HSE06-D3(BJ)//r2SCAN+rVV10 run on bare Ge(001)-2×1 surface, reaction GeCl4(g) → GeCl3* + Cl* (dissociative adsorption; the two halves go to facing atoms of two dimer rows) at whichever two nearby dimer atoms give the lowest path (bare Ge and bare Ge), 2.56 nm² surface cell (remark: not checked against measurements) finished: adsorption energy before reaction (negative if bound) = -0.65 eV, reaction energy (from the separated reactants to the product) = -2.17 eV, reaction energy (from the separated reactants to the product, at the best site found) = -2.67 eV
RPBE//r2SCAN+rVV10 run on H-covered GaN(000-1), reaction GaH(g) + H* → GaH2* (insertion in a surface bond) at a surface N atom, H on three top atoms in four, 1.05 nm² cell (remark: not checked against measurements) finished: adsorption energy before reaction (negative if bound) = -0.81 eV, reaction energy (from the separated reactants to the product) = -0.87 eV
HSE06-D3(BJ)//r2SCAN+rVV10 with a CCSD(T) cluster correction run on H-terminated Si(111), reaction BCl3(g) + H* → BCl2* + HCl(g) (exchange with a surface group; the two bonds swap partners) at a surface Si atom, 1.15 nm² supercell (remark: not checked against measurements) finished: adsorption energy before reaction (negative if bound) = -0.31 eV, reaction energy (from the separated reactants to the separated products) = 0.52 eV, reaction energy (from the separated reactants to the adsorbed products, before desorption) = 0.34 eV, desorption energy of the gaseous product = 0.18 eV
HSE06-D3(BJ)//r2SCAN+rVV10 run on α-cristobalite SiO2(101) surface with a single-silanol density of 4.9 nm⁻², reaction O-InMe2* + O3 → O-InMe(OOOMe)* (oxidant's insertion; following O-H* + InMe3 → O-InMe2* + CH4; the grafted In is bonded to one O and one OH of the surface), 1.63 nm² surface cell (remark: not checked against measurements; the surface has already gained unpaired spins) finished: adsorption energy before reaction (negative if bound) = -0.37 eV
r2SCAN+rVV10 run on Cl-covered Si(001)-2×1, with one C atom just under the site, reaction H2(g) + Cl* → H* + HCl(g) (exchange with a surface group; the two bonds swap partners) at a surface Si atom, 2.36 nm² cell (remark: not checked against measurements) finished: adsorption energy before reaction (negative if bound) = -0.03 eV, reaction energy (from the separated reactants to the separated products) = 0.74 eV, reaction energy (from the separated reactants to the adsorbed products, before desorption) = 0.59 eV, desorption energy of the gaseous product = 0.15 eV
rev-vdW-DF2//r2SCAN+rVV10 run on fluorinated wurtzite ZnO(10-10), with 11.9 F per nm², ligand transfer F* + Al(CH3)3 → CH3* + AlF(CH3)2, which hands CH3 to a top Zn atom (originally bonded to 4 F and 1 O), 1.34 nm² cell (remark: not checked against measurements; the surface is metastable, as it has a lower form) finished: adsorption energy before reaction (negative if bound) = -0.98 eV, reaction energy (from the separated reactants to the separated products) = -0.60 eV, reaction energy (from the separated reactants to the adsorbed products, before desorption) = -1.85 eV, desorption energy of the gaseous product = 1.26 eV, reaction energy (from the separated reactants to the separated products, in the surface's lowest form found) = -0.83 eV
RPBE//r2SCAN+rVV10 run on Si3N4 (amorphous, surface F: 4.3 nm⁻², surface NH: 4.3 nm⁻²), etch step F2(g) → F (on a further H) + F (on a further N), with the surface's N-H parted, which frees HF (the first reaction of F2 near the Si-N back bond of (*N)3SiF), at a site with one N that starts bonded to Si at 1.74, Si at 1.77 and Si at 1.79 Å, 1.16 nm² cell (remark: not checked against measurements; one patch of a glass that a learned potential made; one site of one small amorphous model; the surface is metastable, as it has a lower form) finished: adsorption energy before reaction (negative if bound) = -0.01 eV
r2SCAN+rVV10 run on amorphous HfO2 with 6.7 F per nm², ligand transfer F* + SiHCl(CH3)2 → Cl* + SiHF(CH3)2, which hands Cl to a top Hf atom (originally bonded to 5 F and 1 O), 1.19 nm² cell (remark: not checked against measurements; one patch of a glass that a learned potential made; the surface is metastable, as it has a lower form) finished: adsorption energy before reaction (negative if bound) = -1.02 eV, reaction energy (from the separated reactants to the separated products) = -0.15 eV, reaction energy (from the separated reactants to the adsorbed products, before desorption) = -0.75 eV, desorption energy of the gaseous product = 0.61 eV
HSE06-D3(BJ)//r2SCAN+rVV10 run on H-terminated Si0.5Ge0.5(100)-(2×1) with one H per dimer atom, reaction Si-H* + SiH3(NiPr2) → Si-SiH3* + HNiPr2 (ligand exchange on a hydrogen-ended surface), 1.22 nm² surface cell (remark: not checked against measurements; one random arrangement of the alloy) finished: adsorption energy before reaction (negative if bound) = -0.60 eV, reaction energy (from the separated reactants to the separated products) = -0.19 eV
rev-vdW-DF2//r2SCAN+rVV10 run on clean (111) surface of Ir, reaction Ta(NMe2)5 → Ta(NMe2)4* + NMe2* (dissociative adsorption), 1.02 nm² surface cell (remark: not checked against measurements) finished: adsorption energy before reaction (negative if bound) = -1.36 eV, reaction energy (from the separated reactants to the product) = -2.05 eV, reaction energy (from the separated reactants to the product, at the best site found) = -2.42 eV
HSE06-D3(BJ)//r2SCAN+rVV10 run on bare Si0.25Ge0.75(001)-2×1 surface, reaction SiH2Cl2(g) → SiHCl2* + H* (dissociative adsorption) at the two atoms of one dimer (bare Si and bare Si), 2.51 nm² surface cell (remark: not checked against measurements; one random arrangement of the alloy) finished: adsorption energy before reaction (negative if bound) = -0.58 eV, reaction energy (from the separated reactants to the product) = -2.45 eV
r2SCAN+rVV10 run on clean (001) surface of GaAs in the c(4×4)β structure, reaction PH2C(CH3)3(g) → PHC(CH3)3* + H* (dissociative adsorption) at the two atoms of one dimer (bare As and bare As), central dimer of the block, 1.28 nm² surface cell (remark: not checked against measurements) finished: adsorption energy before reaction (negative if bound) = -0.49 eV, reaction energy (from the separated reactants to the product, at the best site found) = -0.49 eV
RPBE//r2SCAN+rVV10 run on clean silicon (001) 2×1 surface with one gallium atom just beneath the site, reaction SiH2Cl2(g) → SiHCl2* + H* (dissociative adsorption) at the two atoms of one dimer (bare Si and bare Si), 2.36 nm² surface cell (remark: not checked against measurements) finished: adsorption energy before reaction (negative if bound) = 0.19 eV, reaction energy (from the separated reactants to the product) = -1.57 eV